rev-vdW-DF2 predicts that W3MoS7Te in P3m1 has a volume of 18.8 Å³ per atom.
r2SCAN predicts that BrF2Na in R-3m, rhombohedral (biaxially strained by -2.4% in the (0001) plane) has a volume of 17.3 Å³ per atom.
AM05 gives Cd3Ga2Sr in P6/mmm, hexagonal a volume of 22.9 Å³ per atom.
PET-OMat-S (machine-learned potential) gives CoCuRuTi3 in I4/mmm, tetragonal (biaxially strained by -1.5% in the (001) plane) a volume of 14.0 Å³ per atom.